Simulation summary

Calculations on a Ga atom (bonded to 4 O; 3.76 Å from the defect) at interstitial H (charge -1; as a hydroxyl; nearest metals Ga at 2.4 Å, Ga at 2.5 Å, Ga at 2.6 Å, Ga at 2.6 Å and Ga at 2.9 Å) in amorphous Ga-Zn oxide (Ga:Zn = 5:1) with r2SCAN (remark: not checked against measurements; a learned potential made the glass; metals trap two of the electrons; includes a lasting rearrangement of the glass; without the cell's charged background, about 0.2 eV higher per unit of positive charge; with the core hole its sign may differ) yield an initial-state ΔBE(Ga 1s) vs. the Ga mean in the defect-free film of -0.19 eV and an initial-state ΔBE(Ga 1s) vs. the same atom without the defect of -0.19 eV.
Calculations on a Ga atom (bonded to 4 O; 3.14 Å from the defect) at interstitial H (charge -1; as H on metal; nearest metals In at 1.8 Å, Ga at 2.2 Å, Zn at 2.6 Å, Zn at 2.7 Å and Ga at 2.9 Å) in amorphous mixed oxide of indium, gallium and zinc in the atomic proportions 5:1:6 with r2SCAN (remark: not checked against measurements; a learned potential made the glass; usually not the lowest form at this charge; without the cell's charged background, about 0.2 eV higher per unit of positive charge; with the core hole its sign may differ) yield an initial-state ΔBE(Ga 1s) vs. the Ga mean in the defect-free film of 0.43 eV and an initial-state ΔBE(Ga 1s) vs. the same atom without the defect of 0.04 eV.